{"compound": "Si", "system": "antimony-nitrogen pair (Sb_Si–N_i), charge +1, spin 1/2, about Cs symmetry, nucleus: Sb with 4 Si at 2.57 to 2.67 Å, part of the defect, 3.32 Å from the atom with the most spin", "method": "HSE", "remark": "sensitive to the k-mesh", "C_Q(¹²¹Sb) [MHz]": -129, "EFG asymmetry parameter η": 0.16, "spin density integrated over the atom's Voronoi cell [electrons]": 0.045, "local s-channel spin population (PAW-sphere projection) [electrons]": 0.016, "p-projected spin magnetization within the atom's PAW sphere [electrons]": -0.007, "atomic d spin population ρ_d (PAW sphere) [electrons]": 0.013}